tetragonal As1 Pa1 Se1 (No. 129) was studied in MACE-MPA-0 (machine-learned potential), where its average volume per atom equals 22 Å³ per atom.
Hf2ZrNbS8 (P3m1) (at 6 GPa) was studied in HSE06+D3(BJ), where its calculated band-gap energy equals 0.0 eV.
Within DFT-PBEsol, monoclinic Bi1 Ca2 Mn1 O6 (No. 12) (-0.8% [010] uniaxial strain) is found to have an average volume per atom of 12 Å³ per atom.
Within DFT-r2SCAN, tetragonal Al4 In2 Tb1 Y1 (No. 123) is found to have a net spin moment of 0.7 μ_B/atom.